- gas-phase dissociation HfCl2(OMe) → HfCl(OMe) + Cl: r2SCAN-D4//ωB97X-D3(BJ) (remark: not checked against measurements; the spin-orbit correction may lower a closed shell slightly too much) BDE(0 K) 5.44 eV
- the gas-phase dissociation Rh(EtCp) → Rh + EtCp: B2GP-PLYP-D3(BJ)//ωB97X-D3(BJ) (remark: not checked against measurements; a ground state's spin is unsure; an atom's spin-orbit lowering may be too small) BDE(0 K) 3.18 eV
- CoCl(OH) → Co(OH) + Cl (gas phase): CCSD(T)//ωB97X-D3(BJ) (remark: not checked against measurements) BDE(0 K) 4.58 eV
- the gas-phase dissociation LaCl3(NCMe) → LaCl3 + MeCN, NCMe: acetonitrile: ωB97M-V//ωB97X-D3(BJ) (remark: not checked against measurements) BDE(0 K) 1.15 eV